We ran HSE06 on rhombohedral CaScBi2 (R-3m, No. 166) and found that its DOS within ~0.2 eV of EF is 0.400 states/eV per atom and its mean Fermi velocity ⟨vF⟩ is 5.535 10⁵ m/s.
We ran PBEsol on rhombohedral Tl2InTiCl6 (R-3, No. 148) and found that its E_form is -1.22 eV/atom.